Relaxed structures from a DFT study of Ir on W's site at the 1/2⟨111⟩ edge dislocation in W (Im-3m)

They can include metastable forms and reference structures, such as a clean host or a free molecule. Learned potentials proposed many of the starting structures, and made any amorphous part.

The defect in the dipole's cell (IrW608), relaxed in PBEsol with the first 428 atoms held:
609
Lattice="39.8148 0 0 0.4843 31.2347 -2.5757 0 0 7.7272" pbc="T T T"
W 0.711 15.689 -1.291
W 3.355 15.82 -1.294
W 16.659 15.759 -1.286
W 6.01 15.929 -1.294
W 14.012 15.882 -1.284
W 8.679 15.984 -1.291
W 11.351 15.967 -1.287
W 0.592 20.234 -1.29
W 3.272 20.339 -1.292
W 16.762 20.297 -1.286
W 5.967 20.417 -1.292
W 11.377 20.444 -1.288
W 14.076 20.389 -1.286
W 8.672 20.455 -1.29
W 0.388 24.712 -1.285
W 3.152 24.807 -1.289
W 16.925 24.777 -1.291
W 5.909 24.88 -1.291
W 8.663 24.918 -1.29
W 11.415 24.911 -1.289
W 14.168 24.861 -1.289
W 22.781 28.905 -1.29
W 19.92 29.047 -1.291
W 37.164 28.962 -1.287
W 40.011 29.091 -1.287
W 3.028 29.21 -1.289
W 17.08 29.177 -1.29
W 5.849 29.31 -1.29
W 14.257 29.289 -1.29
W 8.653 29.368 -1.291
W 11.45 29.361 -1.29
W 5.374 9.097 -0.057
W 7.901 9.272 -0.063
W 0.574 0.068 -0.001
W 17.627 0.074 -0.002
W 3.426 0.197 -0.001
W 14.772 0.211 -0.003
W 6.273 0.311 -0.003
W 11.928 0.324 0
W 9.102 0.365 -0.002
W 26.237 4.12 -0.001
W 29.012 4.095 0
W 31.789 4.123 0.001
W 23.455 4.192 0
W 34.573 4.195 0
W 20.657 4.295 0.002
W 37.372 4.295 -0.003
W 0.37 4.408 -0.006
W 17.84 4.415 0.005
W 3.21 4.536 -0.01
W 14.991 4.553 0.006
W 6.105 4.687 -0.01
W 12.079 4.715 -0.001
W 9.093 4.819 0
W 23.569 8.638 -0.002
W 26.292 8.576 -0.002
W 29.019 8.553 -0.001
W 31.748 8.574 0.001
W 34.474 8.634 0.002
W 20.855 8.729 0.001
W 37.193 8.722 -0.002
W 18.154 8.838 0.008
W 39.901 8.827 -0.008
W 2.76 8.949 -0.023
W 15.489 8.968 0.026
W 10.375 9.293 0.041
W 18.364 13.384 -0.001
W 39.701 13.363 0
W 2.523 13.502 -0.004
W 15.731 13.528 0.002
W 5.157 13.643 -0.005
W 7.801 13.742 -0.004
W 13.098 13.666 0.002
W 10.452 13.753 0
W 2.43 18.047 -0.005
W 5.097 18.148 -0.005
W 15.82 18.071 0.002
W 7.779 18.21 -0.003
W 10.468 18.217 0
W 13.151 18.166 0.002
W 2.308 22.552 -0.002
W 5.031 22.632 -0.004
W 15.933 22.578 -0.001
W 7.758 22.681 -0.003
W 10.486 22.687 -0.001
W 13.212 22.651 0
W 18.875 26.91 -0.005
W 39.164 26.873 0.003
W 2.158 26.983 0
W 16.072 27.02 -0.002
W 4.952 27.076 -0.002
W 7.733 27.134 -0.003
W 10.508 27.145 -0.002
W 13.285 27.104 -0.001
W 27.611 30.897 -0.001
W 30.434 30.887 0.001
W 24.773 30.992 0
W 33.269 30.965 0
W 21.919 31.124 0
W 36.119 31.087 -0.002
W 38.972 31.217 -0.001
W 12.895 9.13 0.063
W 7.845 6.914 1.249
W 25.276 1.925 1.288
W 28.078 1.872 1.288
W 30.875 1.887 1.288
W 22.458 2.027 1.288
W 33.685 1.962 1.288
W 36.509 2.071 1.286
W 19.623 2.152 1.289
W 39.346 2.193 1.285
W 2.385 2.325 1.284
W 16.77 2.29 1.288
W 13.895 2.44 1.286
W 5.261 2.468 1.286
W 8.141 2.579 1.282
W 11.014 2.568 1.288
W 28.098 6.325 1.287
W 30.85 6.332 1.288
W 22.591 6.436 1.289
W 25.346 6.362 1.287
W 33.605 6.383 1.288
W 19.829 6.534 1.292
W 36.365 6.465 1.286
W 17.058 6.646 1.3
W 39.13 6.564 1.281
W 2.091 6.674 1.271
W 4.908 6.789 1.259
W 14.248 6.765 1.31
W 11.331 6.902 1.325
W 36.219 10.936 1.29
W 20.054 11.022 1.287
W 38.894 11.047 1.287
W 17.401 11.149 1.293
W 1.731 11.175 1.279
W 4.355 11.326 1.27
W 14.775 11.3 1.302
W 6.958 11.479 1.267
W 9.565 11.543 1.288
W 12.173 11.461 1.306
W 1.592 15.734 1.284
W 17.539 15.714 1.289
W 14.896 15.844 1.292
W 4.239 15.86 1.281
W 12.24 15.945 1.29
W 6.899 15.955 1.283
W 9.57 15.986 1.287
W 1.483 20.271 1.284
W 17.653 20.261 1.288
W 4.169 20.369 1.283
W 6.868 20.435 1.285
W 12.278 20.431 1.289
W 14.973 20.361 1.29
W 9.574 20.457 1.287
W 1.309 24.746 1.289
W 17.845 24.745 1.283
W 4.072 24.835 1.286
W 15.086 24.836 1.286
W 6.828 24.898 1.285
W 9.58 24.921 1.286
W 12.332 24.899 1.287
W 35.253 28.87 1.289
W 20.871 29.001 1.285
W 38.115 29.006 1.289
W 1.141 29.131 1.288
W 18.025 29.135 1.285
W 3.97 29.246 1.286
W 6.786 29.336 1.285
W 12.383 29.343 1.285
W 15.196 29.255 1.286
W 9.586 29.374 1.285
W 3.644 8.994 2.544
W 6.228 9.16 2.504
W 8.746 9.3 2.54
W 18.579 0.028 2.575
W 1.525 0.112 2.575
W 4.377 0.238 2.574
W 15.724 0.166 2.573
W 7.218 0.338 2.571
W 12.874 0.291 2.574
W 10.042 0.362 2.574
W 27.163 4.106 2.575
W 29.937 4.099 2.576
W 32.716 4.143 2.576
W 24.384 4.164 2.575
W 35.505 4.226 2.575
W 21.591 4.258 2.577
W 38.308 4.331 2.572
W 1.313 4.449 2.568
W 18.781 4.373 2.579
W 15.946 4.505 2.583
W 4.167 4.583 2.566
W 7.089 4.737 2.574
W 13.058 4.661 2.581
W 10.076 4.81 2.566
W 24.476 8.614 2.573
W 27.2 8.563 2.574
W 29.928 8.555 2.576
W 32.656 8.59 2.577
W 21.758 8.696 2.575
W 35.381 8.661 2.577
W 19.052 8.8 2.581
W 38.098 8.755 2.572
W 0.982 8.865 2.564
W 16.375 8.921 2.593
W 13.754 9.07 2.625
W 11.222 9.255 2.642
W 19.244 13.339 2.574
W 37.936 13.276 2.577
W 0.766 13.408 2.574
W 16.608 13.479 2.577
W 3.401 13.55 2.571
W 13.976 13.623 2.578
W 6.037 13.683 2.571
W 11.336 13.732 2.577
W 8.685 13.758 2.573
W 0.66 17.966 2.572
W 16.705 18.033 2.577
W 3.317 18.084 2.57
W 14.043 18.138 2.578
W 5.99 18.174 2.571
W 8.675 18.219 2.573
W 11.364 18.205 2.576
W 0.498 22.487 2.577
W 16.838 22.548 2.574
W 3.215 22.581 2.572
W 14.12 22.63 2.576
W 5.939 22.653 2.572
W 8.667 22.688 2.573
W 11.395 22.68 2.575
W 19.814 26.871 2.57
W 40.102 26.911 2.577
W 3.09 27.016 2.574
W 17.005 26.986 2.572
W 5.88 27.1 2.573
W 8.658 27.144 2.573
W 11.433 27.137 2.574
W 14.212 27.08 2.574
W 28.553 30.881 2.576
W 31.377 30.904 2.578
W 25.72 30.953 2.575
W 34.218 31.004 2.575
W 22.871 31.078 2.576
W 37.07 31.13 2.574
W 20.015 31.216 2.575
W 3.022 6.712 3.841
W 5.87 6.835 3.829
W 5.223 11.382 3.842
W 7.826 11.514 3.846
W 26.212 1.9 3.864
W 29.01 1.869 3.864
W 31.81 1.906 3.864
W 23.399 1.989 3.863
W 34.625 1.996 3.863
W 20.57 2.109 3.864
W 37.454 2.111 3.861
W 0.48 2.236 3.86
W 17.724 2.243 3.864
W 3.342 2.372 3.86
W 14.856 2.39 3.862
W 6.223 2.512 3.862
W 11.973 2.532 3.86
W 9.099 2.584 3.859
W 26.263 6.345 3.862
W 29.015 6.322 3.863
W 31.768 6.345 3.864
W 23.51 6.408 3.863
W 34.524 6.407 3.863
W 20.75 6.499 3.866
W 37.286 6.497 3.86
W 0.238 6.599 3.854
W 17.984 6.607 3.872
W 15.193 6.724 3.884
W 8.96 6.919 3.85
W 12.319 6.864 3.899
W 20.943 10.983 3.861
W 37.113 10.971 3.865
W 18.283 11.105 3.866
W 39.78 11.088 3.86
W 2.609 11.222 3.852
W 15.648 11.246 3.874
W 13.041 11.413 3.883
W 10.437 11.53 3.874
W 39.646 15.643 3.862
W 18.419 15.668 3.863
W 2.473 15.778 3.858
W 15.778 15.802 3.867
W 5.124 15.897 3.857
W 13.127 15.916 3.867
W 7.788 15.974 3.86
W 10.46 15.981 3.864
W 2.377 20.306 3.859
W 15.868 20.331 3.865
W 5.068 20.395 3.859
W 7.77 20.447 3.861
W 13.178 20.412 3.865
W 10.476 20.453 3.863
W 18.767 24.71 3.857
W 39.28 24.678 3.868
W 2.231 24.778 3.863
W 16.005 24.808 3.861
W 4.99 24.859 3.861
W 7.746 24.911 3.861
W 10.498 24.919 3.862
W 13.25 24.882 3.862
W 36.209 28.917 3.865
W 21.824 28.954 3.861
W 39.063 29.049 3.864
W 18.971 29.092 3.86
W 2.086 29.171 3.863
W 16.137 29.217 3.861
W 4.91 29.28 3.861
W 13.319 29.319 3.861
W 7.72 29.356 3.861
W 10.518 29.371 3.861
W 16.676 0.12 5.149
W 5.325 0.277 5.149
W 13.822 0.253 5.149
W 8.161 0.356 5.148
W 36.438 4.259 5.149
W 39.246 4.369 5.146
W 2.259 4.491 5.142
W 5.133 4.634 5.141
W 11.078 4.768 5.137
W 25.384 8.593 5.149
W 39.001 8.79 5.146
W 1.873 8.905 5.135
W 4.513 9.043 5.108
W 7.064 9.223 5.073
W 20.125 13.295 5.148
W 1.645 13.455 5.149
W 4.278 13.598 5.146
W 6.918 13.717 5.147
W 1.544 18.008 5.147
W 4.206 18.118 5.146
W 6.884 18.195 5.147
W 17.742 22.515 5.148
W 4.122 22.608 5.147
W 6.848 22.669 5.148
W 20.755 26.829 5.144
W 17.939 26.949 5.147
W 6.806 27.119 5.148
W 9.583 27.148 5.149
W 15.141 27.052 5.149
W 39.438 0.025 5.15
W 2.475 0.155 5.151
W 10.984 0.347 5.151
W 25.311 4.14 5.151
W 28.088 4.098 5.151
W 30.863 4.108 5.152
W 22.524 4.224 5.152
W 33.644 4.167 5.151
W 19.72 4.334 5.154
W 16.896 4.459 5.158
W 14.028 4.606 5.156
W 8.095 4.783 5.159
W 28.11 8.556 5.15
W 30.838 8.562 5.152
W 33.565 8.611 5.153
W 22.663 8.666 5.15
W 36.287 8.69 5.151
W 19.952 8.763 5.154
W 17.263 8.878 5.163
W 14.616 9.017 5.187
W 12.057 9.2 5.225
W 9.556 9.3 5.156
W 38.819 13.319 5.152
W 17.486 13.431 5.151
W 14.854 13.577 5.154
W 12.218 13.703 5.154
W 9.568 13.762 5.15
W 17.589 17.992 5.153
W 14.932 18.106 5.154
W 9.572 18.221 5.15
W 12.259 18.189 5.153
W 1.403 22.52 5.151
W 15.027 22.606 5.151
W 9.577 22.69 5.15
W 12.304 22.668 5.151
W 38.225 26.834 5.155
W 1.223 26.947 5.152
W 4.022 27.047 5.15
W 12.358 27.123 5.15
W 26.667 30.92 5.15
W 29.493 30.878 5.151
W 32.322 30.931 5.152
W 23.822 31.034 5.152
W 35.168 31.045 5.15
W 20.968 31.17 5.151
W 38.021 31.173 5.15
W 27.145 1.883 6.44
W 29.943 1.875 6.44
W 32.746 1.932 6.439
W 24.338 1.955 6.439
W 35.567 2.032 6.438
W 21.515 2.067 6.44
W 18.675 2.197 6.44
W 38.399 2.151 6.436
W 1.431 2.28 6.436
W 15.814 2.339 6.439
W 4.301 2.42 6.437
W 12.933 2.49 6.436
W 7.182 2.55 6.436
W 10.057 2.582 6.439
W 27.181 6.332 6.438
W 29.933 6.325 6.439
W 24.428 6.383 6.439
W 32.686 6.362 6.44
W 35.444 6.435 6.438
W 21.671 6.467 6.441
W 38.208 6.53 6.435
W 1.163 6.636 6.426
W 18.907 6.569 6.446
W 3.961 6.749 6.413
W 6.849 6.882 6.393
W 21.835 10.947 6.436
W 38.005 11.008 6.439
W 0.849 11.131 6.433
W 19.167 11.063 6.44
W 16.523 11.196 6.447
W 3.483 11.273 6.424
W 6.089 11.435 6.417
W 8.694 11.537 6.429
W 16.128 6.685 6.456
W 13.293 6.811 6.466
W 10.273 6.922 6.451
W 13.906 11.357 6.457
W 11.304 11.501 6.455
W 27.317 19.749 -1.359
W 19.3 15.623 -1.289
W 29.916 19.707 -1.257
W 32.512 19.794 -1.253
W 24.701 19.895 -1.311
W 35.119 19.965 -1.269
W 22.08 20.051 -1.302
W 37.751 20.11 -1.281
W 19.434 20.182 -1.292
W 28.271 24.336 -1.304
W 25.295 24.435 -1.317
W 34.626 24.491 -1.262
W 22.467 24.56 -1.308
W 37.43 24.606 -1.276
W 19.689 24.674 -1.297
W 28.535 28.661 -1.29
W 31.408 28.686 -1.286
W 25.656 28.759 -1.288
W 34.288 28.816 -1.287
W 31.713 24.342 -1.248
W 26.563 22.052 -0.081
W 29.024 13.02 -0.001
W 31.712 13.048 0.003
W 23.666 13.142 -0.003
W 26.338 13.059 -0.004
W 34.389 13.124 0.002
W 37.052 13.233 0.003
W 21.008 13.254 -0.004
W 29.031 17.486 0
W 31.679 17.526 0.008
W 26.387 17.552 -0.007
W 34.32 17.638 0.008
W 23.75 17.674 -0.01
W 21.116 17.816 -0.004
W 36.953 17.784 0.003
W 18.474 17.95 0
W 39.593 17.922 -0.002
W 29.072 21.938 -0.022
W 23.994 22.232 -0.042
W 36.726 22.336 0.018
W 21.34 22.366 -0.016
W 18.646 22.48 -0.005
W 39.411 22.452 0.004
W 30.477 26.445 -0.008
W 27.49 26.495 0.008
W 24.563 26.641 -0.007
W 33.446 26.595 0.008
W 36.331 26.75 0.007
W 21.698 26.785 -0.009
W 31.553 21.998 0.08
W 34.094 22.191 0.051
W 28.166 19.73 1.249
W 25.418 10.833 1.284
W 28.12 10.792 1.286
W 30.826 10.795 1.288
W 33.527 10.848 1.291
W 22.729 10.915 1.284
W 25.477 15.342 1.287
W 28.137 15.267 1.286
W 30.813 15.258 1.284
W 33.474 15.344 1.294
W 22.822 15.446 1.28
W 36.125 15.461 1.293
W 20.18 15.578 1.285
W 38.766 15.597 1.288
W 25.572 19.838 1.252
W 33.382 19.848 1.314
W 22.957 20.003 1.271
W 35.994 20.016 1.303
W 20.317 20.14 1.281
W 38.632 20.153 1.291
W 29.433 24.335 1.28
W 26.273 24.385 1.255
W 32.705 24.391 1.323
W 23.4 24.52 1.262
W 35.567 24.532 1.309
W 20.612 24.637 1.276
W 38.356 24.643 1.296
W 26.617 28.718 1.29
W 29.493 28.659 1.288
W 32.367 28.724 1.288
W 23.736 28.857 1.286
W 30.765 19.722 1.353
W 27.402 21.977 2.506
W 24.861 22.185 2.518
W 27.232 13.04 2.572
W 29.92 13.025 2.577
W 24.555 13.111 2.57
W 32.607 13.066 2.579
W 21.892 13.214 2.572
W 35.279 13.157 2.579
W 27.283 17.542 2.583
W 29.924 17.459 2.565
W 24.629 17.629 2.568
W 32.562 17.557 2.588
W 35.2 17.686 2.583
W 21.994 17.769 2.57
W 37.834 17.831 2.577
W 19.356 17.906 2.575
W 29.897 21.965 2.595
W 34.964 22.244 2.613
W 22.229 22.325 2.554
W 19.548 22.444 2.568
W 37.619 22.378 2.588
W 28.497 26.451 2.588
W 31.48 26.487 2.569
W 25.528 26.589 2.569
W 22.647 26.74 2.566
W 34.417 26.653 2.582
W 37.28 26.792 2.582
W 32.392 22.059 2.659
W 26.409 19.797 3.829
W 23.824 19.953 3.84
W 27.255 24.338 3.823
W 24.344 24.479 3.836
W 21.538 24.598 3.848
W 26.317 10.815 3.86
W 29.021 10.786 3.863
W 31.727 10.809 3.865
W 23.623 10.883 3.859
W 34.427 10.872 3.867
W 26.36 15.304 3.858
W 29.027 15.258 3.862
W 31.697 15.287 3.868
W 23.703 15.406 3.857
W 34.358 15.379 3.87
W 21.06 15.533 3.859
W 37.005 15.506 3.867
Ir 29.043 19.669 3.85
W 31.673 19.759 3.897
W 34.257 19.91 3.889
W 21.201 20.097 3.854
W 36.87 20.065 3.874
W 18.544 20.222 3.862
W 39.52 20.194 3.864
W 30.698 24.311 3.879
W 33.675 24.445 3.892
W 36.501 24.569 3.88
W 27.576 28.682 3.864
W 30.451 28.664 3.867
W 24.695 28.807 3.863
W 33.328 28.767 3.864
W 28.128 13.029 5.149
W 25.444 13.08 5.146
W 22.778 13.176 5.147
W 30.783 17.52 5.144
W 25.506 17.587 5.138
W 22.871 17.722 5.144
W 20.234 17.861 5.149
W 28.225 21.973 5.105
W 25.716 22.119 5.079
W 23.113 22.279 5.121
W 20.444 22.406 5.14
W 26.502 26.537 5.145
W 23.6 26.692 5.142
W 30.816 13.032 5.153
W 33.498 13.094 5.156
W 36.167 13.194 5.155
W 28.139 17.471 5.164
W 33.441 17.595 5.159
W 36.076 17.735 5.158
W 38.711 17.877 5.151
W 30.706 21.929 5.202
W 33.23 22.141 5.221
W 35.84 22.292 5.178
W 38.512 22.415 5.16
W 29.491 26.424 5.151
W 32.472 26.541 5.156
W 35.377 26.703 5.159
W 27.217 10.799 6.437
W 29.923 10.79 6.44
W 32.628 10.825 6.441
W 24.52 10.858 6.435
W 35.323 10.903 6.442
W 27.243 15.271 6.441
W 29.917 15.261 6.44
W 32.582 15.319 6.439
W 24.587 15.369 6.432
W 35.241 15.419 6.446
W 21.939 15.488 6.434
W 37.886 15.551 6.441
